r2SCAN+rVV10 predicts that a free-standing (110)-cut membrane of rutile-structured TiO2 (P42/mnm) comprising 6 cationic layers (2×1, no adsorbates, 2 In_Ti + 1 V_O / 38 Å², dopants mid-film) (remark: not checked against measurements) has a mean CN_eff(In) of 5.6, a mean In bond distance of 2.130 Å, an average atoms-in-molecules (AIM) charge on indium of 2.00 e, a shortest interatomic distance d(In–In) of 4.34 Å, a shortest In–V_O distance of 3.42 Å and an average change in bond vectors far from the dopants of 0.03 Å.